First-principles data

r2SCAN meta-GGA gives CoFeTa [Imma] a mean Bader effective charge QB of Ta of 0.90 e, a mean Bader effective charge QB of Fe of -0.27 e and a mean Bader effective charge QB of Co of -0.63 e.

r2SCAN meta-GGA predicts that ZrZnSr2S5 [Cmc21] has a mean Bader effective charge QB of Sr of 1.55 e, a mean Bader effective charge QB of Zn of 0.91 e, a mean Bader effective charge QB of Zr of 2.22 e and a mean Bader effective charge QB of S of -1.25 e.